{"compound": "Ta2PdNiSi4", "space_group": "Pm", "method": "SCAN+rVV10", "density of states within about 0.2 eV of the Fermi level [states/eV per atom]": 0.342}
{"compound": "MoRu4Al3", "space_group": "Cmmm", "method": "r²SCAN", "lattice constant a [Å]": 6.015, "lattice constant b [Å]": 12.06, "lattice constant c [Å]": 6.024, "density [g/cm³]": 8.831, "mean distance to the nearest neighbour [Å]": 2.592}